## GaTlMg2Li2O6 (C2), ε_biax = -0.75% in the (001) plane
MACE-MPA-0 (machine-learned potential) results
elastic strain energy: 0.920 meV/atom
mean in-plane stress (negative in compression): -1.936 GPa

## delafossite CuLaO2 (R-3m), ε_biax = -1.2% in the (0001) plane
r2SCAN+D3(BJ)-ATM+SOC results
elastic strain energy: 2.841 meV/atom
mean in-plane stress (negative in compression): -2.134 GPa

## tantala (C2/m), ε_biax = -1% in the (100) plane
SevenNet-0 (machine-learned potential) results
remark: doubtful: it relaxed to a cell whose proportions differ from the given one's by over 8%
elastic strain energy: 1.304 meV/atom
mean in-plane stress (negative in compression): -1.107 GPa

## Mg4STe3 (Cm), +2% biaxial strain in the (001) plane
DFT (PBEsol) results
elastic strain energy: 3.339 meV/atom
mean in-plane stress (negative in compression): 0.871 GPa

## ordered Ge0.5Si0.5C (P-6m2), -0.5% uniaxial strain parallel to [11-20]
rev-vdW-DF2 results
elastic strain energy: 0.518 meV/atom
σ (uniaxial, tension positive): -2.107 GPa

## Zn6SeSTe4 (I222), ε_biax = -1.6% in the (010) plane
r2SCAN meta-GGA results
elastic strain energy: 4.433 meV/atom
mean in-plane stress (negative in compression): -1.923 GPa

## hcp Ru (P63/mmc), +1.5% uniaxial strain along [0001]
HSE06 hybrid DFT results
remark: doubtful
elastic strain energy: 6.279 meV/atom

## orthorhombic perovskite SZO (Pnma), ε_biax = +1% in the (001) plane
DFT (PBEsol) results
elastic strain energy: 2.314 meV/atom
mean in-plane stress (negative in compression): 2.689 GPa

## 3R-silver aluminate, ε_biax = +1.6% in the (10-10) plane
PET-OMAD-S (machine-learned potential) results
elastic strain energy: 6.960 meV/atom
mean in-plane stress (negative in compression): 6.099 GPa

## B4P3Sb (Amm2), +0.75% uniaxial strain parallel to [100]
PET-OMat-S (machine-learned potential) results
elastic strain energy: 0.618 meV/atom
σ (uniaxial, tension positive): 1.968 GPa

## scandium bismuth sulfide ScBiS3 (R3c), +1.6% [1-100] uniaxial strain, lateral dimensions fixed
DFT (PBEsol) results
elastic strain energy: 1.888 meV/atom
σ (uniaxial, tension positive): 1.600 GPa

## magnesite (MgCO3) (R-3c), -4.5% uniaxial strain along [1-100]
PET-OMat-S+D3(BJ) (machine-learned potential) results
elastic strain energy: 13.63 meV/atom
σ (uniaxial, tension positive): -10.09 GPa

## Lu2AsBi (R-3m), ε_biax = -1.2% in the (0001) plane
CHGNet 0.3.0 (machine-learned potential) results
remark: doubtful: it relaxed to a cell whose proportions differ from the given one's by over 8%
elastic strain energy: 0.791 meV/atom
mean in-plane stress (negative in compression): -0.373 GPa

## Al2Ga3BAs6 (P3m1), ε_biax = +0.8% in the (0001) plane
r2SCAN meta-GGA results
elastic strain energy: 1.484 meV/atom
mean in-plane stress (negative in compression): 1.377 GPa

## Ga2Na2OSe3 (C2), +0.5% uniaxial strain parallel to [010]
r2SCAN meta-GGA results
elastic strain energy: 0.076 meV/atom
σ (uniaxial, tension positive): 0.217 GPa

## indium nitride, -2.4% [11-20] uniaxial strain, lateral dimensions fixed
GFN1-xTB (tight binding) results
elastic strain energy: 3.766 meV/atom
σ (uniaxial, tension positive): -2.937 GPa

## CoNi3 (R-3m), +0.8% biaxial strain in the (0001) plane
EAM (force field) results
elastic strain energy: 1.310 meV/atom
mean in-plane stress (negative in compression): 2.255 GPa

## Cd2Zn3S2Se3 (R3m), -2% biaxial strain in the (11-20) plane
PET-OMAD-S (machine-learned potential) results
elastic strain energy: 6.044 meV/atom
mean in-plane stress (negative in compression): -2.090 GPa

## strontium selenate (I41/a), ε_biax = -2.25% in the (001) plane
DFT-LDA results
elastic strain energy: 7.925 meV/atom
mean in-plane stress (negative in compression): -4.067 GPa

## ZrHfGe2O8 (I-4m2), ε_biax = +1.6% in the (100) plane
PET-MAD-S 1.6 (machine-learned potential) results
elastic strain energy: 8.876 meV/atom
mean in-plane stress (negative in compression): 7.361 GPa

## Ga5N2As2Sb (R3m), ε_biax = +1% in the (0001) plane
r2SCAN meta-GGA results
elastic strain energy: 1.978 meV/atom
mean in-plane stress (negative in compression): 1.650 GPa

## cinnabar-type mercury(II) oxide, +0.8% uniaxial strain parallel to [0001]
r2SCAN+D3(BJ) results
elastic strain energy: 0.165 meV/atom
σ (uniaxial, tension positive): 0.418 GPa

## Cd2Ge2AsP3 (C2), -1% uniaxial strain parallel to [100]
PET-OMat-S (machine-learned potential) results
elastic strain energy: 0.536 meV/atom
σ (uniaxial, tension positive): -0.715 GPa

## ordered Ge0.3Si0.7 (Imm2), +1% [010] uniaxial strain, lateral dimensions fixed
Tersoff (force field) results
elastic strain energy: 1.106 meV/atom
σ (uniaxial, tension positive): 1.704 GPa

## Ti3Cu4 intermetallic (I4/mmm), +0.5% uniaxial strain parallel to [001]
MACE-MPA-0 (machine-learned potential) results
elastic strain energy: 0.139 meV/atom
σ (uniaxial, tension positive): 0.619 GPa

## barium tin oxide Ba2Sn3O8 (C2/m), ε_biax = +0.75% in the (001) plane
DFT (PBEsol) results
elastic strain energy: 0.699 meV/atom
mean in-plane stress (negative in compression): 0.922 GPa

## MgB2C2 (Pnnm), +3.6% shear strain between [010] and [001]
r2SCAN meta-GGA results
elastic strain energy: 2.484 meV/atom
τ: 2.401 GPa

## Ga5PAs3Sb (R3m), +2.25% uniaxial strain parallel to [11-20]
PET-OMat-S (machine-learned potential) results
elastic strain energy: 3.324 meV/atom
σ (uniaxial, tension positive): 1.909 GPa

## indium aluminum gallium nitride InAl3Ga2N6 (Cm), ε_biax = +1.5% in the (001) plane
PET-OMAD-S+D3(BJ) (machine-learned potential) results
elastic strain energy: 6.161 meV/atom
mean in-plane stress (negative in compression): 5.676 GPa

## chalcopyrite MgSiAs2 (I-42d), -3% biaxial strain in the (001) plane
DFT (PBEsol) results
elastic strain energy: 8.978 meV/atom
mean in-plane stress (negative in compression): -2.136 GPa

## Si (C2/m), +3% biaxial strain in the (001) plane
spline MEAM (force field) results
elastic strain energy: 16.75 meV/atom
mean in-plane stress (negative in compression): 4.392 GPa

## Be6S5O (P31m), +0.8% biaxial strain in the (0001) plane
r2SCAN meta-GGA results
elastic strain energy: 1.366 meV/atom
mean in-plane stress (negative in compression): 2.079 GPa